DFT results

Formula  System  Method  Remark  Bader atomic charge Q of the attacked niobium centre [e]  net Bader charge on the departing O [e]  q_Bader(O of the molecule) [e]  Bader charge on the transferred H atom [e]
amorphous Nb2O5  reaction Nb-O + H2O → Nb-OH + H-O of one molecule with one Nb-O bond, at one 1.88 Å bond picked for a low transition state, with the attacked Nb bonded to 5 O, and the leaving O to 2 Nb at an angle of 99° to the bond, in the product  r2SCAN+rVV10  a learned potential made the glass; other bonds change too; the molecule splits at another bond first; the attacked bond doesn't fully break  2.77  -1.23  -1.23  0.66